B1 YS
functional: PBE0
ΔEf: -2.2 eV per atom